Calculated properties

## Al4FeTi3 (space group P4/mmm, #123), on the lattice of Mn3FeAl4
DFT (PBEsol) results
average nearest-neighbor distance ⟨dNN⟩: 2.486 angstrom
Ti-site bond length averaged over the 14 nearest neighbours: 2.723 angstrom

## Pd3Au4Mn2 (space group C2/m, #12)
HSE06 hybrid DFT results
remark: not the ground state
ΔHf: -0.42 eV/atom